Computed values

[PBEsol] LuNdO2 [R-3m], in the unit cell of GdNdO2: N(E) within ~0.2 eV of EF = 1.496 states/eV per atom, average vF = 1.086 10⁵ m/s, spin polarisation near the Fermi level = 80.49 %, maximum local spin moment = 3.270 Bohr magnetons
[PBEsol] RbNaZnSe2 [C2/c], in the unit cell of RbNaZnS2: CBM effective mass = 0.21 m_0